Simulation summary

According to optB88-vdW//rev-vdW-DF2, adsorbed CHC on Si-terminated IrSi(011), with lattice axes ordered b < a < c (1.57 nm² cell) (remark: not checked against measurements; the surface itself rearranges; lies above a mixture of thinner and denser layers in rev-vdW-DF2) has an E_f per adsorbate at 6.4 nm⁻² (average, referenced to CH4(g) and H2(g)) of 3.58 eV and an E_f per adsorbate at 11.4 nm⁻² (average, referenced to CH4(g) and H2(g)) of 3.89 eV.
According to PBE0-D3(BJ) on r2SCAN+rVV10 geometries, one H2O molecule in organosilica glass (SiCOH) with equimolar CH3 and Si (model composition Si22C22O33H66) (at one cell's bottleneck, centred 1.62 Å from the nearest atom of the undisturbed glass, closest contact H to O 1.94 Å) (remark: not checked against measurements; the glass is a bond-switching model) has a permeation barrier (highest point on the lowest-barrier path through the glass, relative to the free gas) of -0.11 eV and a diffusion barrier (highest point on the lowest-barrier path through the glass, relative to the lowest-energy site) of 0.39 eV.